Within MACE-MPA-0 (machine-learned potential), Li_Au in Pd₅AuIn₄ (P4/mmm, #123) (1/4 substitution) is found to have a substitution energy of -0.85 eV. Pb_Ir in TaIrSi (Pnma, #62) (1/8 substitution) was studied in HSE06, where its substitution energy equals 6.83 eV. C_P (site 4 of 8) in ordered Ta₀.₃₇₅Nb₀.₆₂₅P (Cm, #8) (1/16 substitution) was studied in r²SCAN, where its substitution energy equals 2.46 eV. Within BEEF-vdW, Si_As in SrIr₂As₂ (I4/mmm, #139) (1/10 substitution) is found to have a substitution energy of -0.54 eV. Within HSE06, Bi_Te (site 1 of 3) in Ca₆SeTe₅ (C2/m, #12) (1/20 substitution) is found to have a substitution energy of 2.90 eV. In substituting for Mg in MgTi3C (Pm-3m) (1 in 8) was studied in GGA-PBEsol, where its substitution energy equals -1.48 eV. Within SOGGA, Sn substituting for P (site 2 of 6) in WMo3P6As2 (Cm) (1 in 18) (remark: doubtful: it includes the strain energy of another functional's geometry) is found to have a substitution energy of 2.26 eV. N_O in Rb₂PdO₂ (Immm, #71) (1/14 substitution) was studied in GGA-PBEsol, where its substitution energy equals 3.38 eV. Cd_Sb in LaAuSb (P6₃/mmc, #194) (1/12 substitution) was studied in BLYP (remark: doubtful: it includes the strain energy of another functional's geometry), where its substitution energy equals 1.19 eV. Ag_Ni (site 1 of 4) in NbNi₉Si₂ (P4/mmm, #123) (1/36 substitution) was studied in r²SCAN, where its substitution energy equals 2.39 eV. Within r²SCAN, In_Cd (next to 4 S) in Pb₃Cd₃S₄Se₂ (Cm, #8) (1/9 substitution) is found to have a substitution energy of 0.75 eV. Au_Ag in LaPt₄Ag (F4̄3m, #216) (1/4 substitution) was studied in r²SCAN-L, where its substitution energy equals -0.06 eV.